DFT results

Calculations on hexagonal CuAlO2(10-10) covered by cubic NaCl(100) with r²SCAN+rVV10 with HSE06 band edges yield a valence offset (film less substrate) of -2.04 eV and a conduction offset (film less substrate) of 1.15 eV.

Calculations on Fm-3m Au(110) on P63/mmc SrIn2P2(10-10) with r²SCAN+rVV10 with HSE06 band edges (remark: this method failed a lab check: a barrier's change between two metals on one substrate) yield an electron barrier of 1.31 eV and a hole barrier of -0.306 eV.

Calculations on AgNbO3/KNbO3, coherently strained to (001)-oriented AgNbO3 with a dielectric-dependent hybrid + spin-orbit coupling (remark: this method failed a lab check: barrier for electrons) yield an electron barrier from the first layer into the second of -0.0646 eV.

With r²SCAN+rVV10, we obtain for tetragonal AlInP2(001) [zincblende (100)] on top of cubic RuS2(100) a work of separation of 1.42 J/m², a shortest distance across of 2.60 Å and an interface dipole of -0.410 eV.

With HSE06 + spin-orbit coupling, we obtain for In0.5Al0.0625Ga0.4375As/Al0.3125In0.6875P, coherently strained to (001)-oriented InP an electron barrier from the first layer into the second of 0.653 eV, a hole barrier from the first layer into the second of 0.440 eV, a calculated first layer's gap of 0.742 eV and a calculated second layer's gap of 1.83 eV.

Calculations on cubic ScAl3(111) on top of cubic MgO(100), coincidence cell 2 with r²SCAN+rVV10 (remark: this method failed a lab check: work of separation) yield a work of separation of 0.713 J/m².

Calculations on P21/m Pt6Si5(001) on Fm-3m NaBr(100) with r²SCAN+rVV10 with HSE06 band edges (remark: this method failed a lab check: a barrier's change between two metals on one substrate) yield an electron barrier of 2.35 eV and a hole barrier of 2.98 eV.

Calculations on cubic SrTiO3(110) on top of rhombohedral NaInS2(10-14), coincidence cell 2 with r²SCAN+rVV10 yield a work of separation of 0.593 J/m², a shortest distance across of 2.22 Å and an interface dipole of -0.133 eV.